Computed values

Within ωB97M-V//ωB97X-D3(BJ), gaseous Mo(CO)2(NO) (name: dicarbonyl(nitrosyl)molybdenum) (remark: spin-contaminated; lacks the spin-orbit correction) is found to have an anion relaxation energy (E_relaxed − E_neutral geometry) of -0.29 eV.
B3-type ZnO with Cd at 16.7% cation-site occupancy (stress-free, one quasi-random Zn40Cd8O48 cell) was studied in r2SCAN+rVV10, where its average AIM (Bader) charge of Zn equals 1.28 e, its average AIM (Bader) charge of Cd equals 1.20 e and its average AIM (Bader) charge of O equals -1.27 e.
Within r2SCAN on r2SCAN+rVV10 geometries, a surface Hf atom (bonded to 5 O, and to F of the adsorbate; 1.3 Å below the adsorbate-free surface's top heavy atom) beside reacted F2 (split into 2 × F (on Hf)) on amorphous HfO2 with 6.7 OH per nm² (coverage 0.84 per nm²) (remark: one small patch, and a learned potential made the glass; other products may be lower) is found to have a ground-state QTAIM charge of Hf of 2.72 e and a Bader charge of Hf with the core hole (hole charge included) of 2.90 e.
Within DFT (r2SCAN), wurtzite AlN with 8.33% Lu on the cation sublattice ((0001) film at -3% biaxial strain, one quasi-random Al44Lu4N48 cell, lowest unconstrained path found for polarization reversal in 48 formula units) (remark: not checked against measurements) is found to have a polarisation switching barrier of 78.1 meV per formula unit.